Simulation summary

Task: estimate the r2SCAN+rVV10 result for RbSi₃As₃ (Pmn2₁, #31).
Answer: shear modulus 18 GPa and Young's modulus 45 GPa

Task: estimate the GGA-PBEsol result for InIr₆HfB (F-43m, #216).
Answer: shear modulus 142 GPa and Young's modulus 366 GPa

Task: estimate the r²SCAN result for IrPt₂TeSe₅ (P2/m, #10).
Answer: shear modulus 28 GPa and Young's modulus 72 GPa

Q: What does r²SCAN give for ZnBiSb (P41212)?
A: The shear modulus is 20 GPa and the Young's modulus is 51 GPa.